Computed values

| formula | system | theory | remark | apparent barrier (transition state vs. separated reactants) [eV] |
|---|---|---|---|---|
| OH-terminated amorphous HfO₂ (6.7 OH nm⁻²) | reaction Si(nPr)Cl3 → Si(nPr)Cl2* + Cl* (Si(nPr)Cl3 = trichloro(propyl)silane), 1.19 nm² surface unit cell | ωB97M-V//r²SCAN+rVV10 | r2SCAN+rVV10 missed its lab check on barriers; a lower path may exist; one patch of a glass that a learned potential made; other bonds change too | -0.47 |